Simulation summary

Mo2RuCo3 (space group #166)
functional: PBEsol+DMFT
largest lasting moment of a d shell in the paramagnet: 0.485 μB
largest instantaneous moment of a d shell: 1.819 μB
mass enhancement of the quasiparticles: 1.562

Ca2MnSbO6 (space group #12), [001]–[010] shear strain: +1.2%
functional: PBEsol+DMFT
remark: not the ground state
largest lasting moment of a d shell in the paramagnet: 3.893 μB
largest instantaneous moment of a d shell: 3.972 μB

CoRu2Ag (space group P4/mmm), on the lattice of CoRu2Cu
functional: PBEsol+DMFT
largest lasting moment of a d shell in the paramagnet: 0.405 μB
largest instantaneous moment of a d shell: 1.559 μB
mass enhancement of the quasiparticles: 1.468

Pd3Te8 (space group #148), under uniaxial strain of +0.8% in the [0001] direction
functional: PBEsol+DMFT
largest lasting moment of a d shell in the paramagnet: 0.032 μB
largest instantaneous moment of a d shell: 0.792 μB
mass enhancement of the quasiparticles: 1.021